First-principles data

r²SCAN run on PrO(NO3) (space group P-62c, hexagonal) finished: shear modulus = 37 GPa, modulus of elasticity = 98 GPa
r2SCAN+rVV10 run on BaP2N4 (space group P6322) finished: mass per unit volume = 4.62 g/cm³, energy above the convex hull of competing phases = 66 meV per atom, cohesive energy (E_coh) = 5.12 eV atom⁻¹
r²SCAN run on titanium silver carbide (Ti2AgC) (space group P4/nmm, tetragonal) finished: mass per unit volume = 6.41 g/cm³, cohesive energy (E_coh) = 5.46 eV atom⁻¹, D(E_F) = 0.50 per eV per atom
r²SCAN run on lanthanum hafnium ruthenium oxide (La2HfRuO6) (space group P21/c, monoclinic) finished: magnetic moment = 0.00 μB per atom
HSE06 run on CaMo6O12 (space group I4/m) finished: maximum local magnetic moment = 0.66 μ_B, magnetisation μ_0M = 0.00 T, energy by which FM order is favored over the best competing order = -4 meV per magnetic atom
r2SCAN+rVV10 run on Be3TeSe2 (space group Cmc21, orthorhombic) finished: atomic volume = 18.8 A^3/atom
HSE06 run on barium hafnium nitride (Ba4HfN4) (space group P-1, triclinic) finished: theoretical energy band gap = 1.82 eV
HSE06 run on MgSiO3 (space group P-1, triclinic) finished: theoretical energy band gap = 6.30 eV; vs experimental value: MgSiO3 (enstatite, Pbca): band gap 8.8 eV (300 K, normal-incidence specular reflectance)
r2SCAN+rVV10 run on LiGdHg30Se8S24 (space group Cm, monoclinic) (remark: the magnetic order is undecided) finished: maximum local magnetic moment = 6.96 μ_B, magnetisation μ_0M = 0.05 T, energy by which FM order is favored over the best competing order = 0.0 meV per magnetic atom
a calculation of Ce³⁺'s light (r2SCAN+U ΔSCF and a learned potential's force constants) run on Ca3Al2Si3O12 (space group Ia-3d, cubic) finished: Ce³⁺ emission bandwidth at room temperature (each of the two bands) = 224 meV
HSE06+D3 run on ilmenite-type MgTiO3 finished: theoretical E_g^dir = 5.44 eV, mass per unit volume = 4.03 g/cm³, energy above the convex hull of competing phases = -32 meV per atom; vs experimental value: band gap 3.7 eV (geikielite), density 3.91 g/cm³ (single crystal, synthetic crystals, specific gravity)
DD-RSH-CAM with spin-orbit coupling run on zinc tin phosphide (ZnSnP2) (space group Pmc21, orthorhombic) finished: theoretical E_g^dir − E_g (DD-RSH-CAM) = 0.00 eV
r2SCAN+rVV10 run on ordered InSe0.25S0.75 (space group P3m1, trigonal) finished: atomic volume = 27.2 A^3/atom
PBEsol run on Ba-Sc-Ir-Pd compound Ba2Sc8Ir5Pd3 (space group I4/mmm, tetragonal) finished: atomic volume = 20.2 A^3/atom
r²SCAN run on NaSrHO (space group P4/nmm, tetragonal) finished: mass per unit volume = 3.32 g/cm³, energy above the convex hull of competing phases = 30 meV per atom, cohesive energy (E_coh) = 3.61 eV atom⁻¹
r²SCAN run on scandium zirconium nitride (Sc5ZrN6) (space group C2/m, monoclinic) finished: formation enthalpy = -2.18 eV atom⁻¹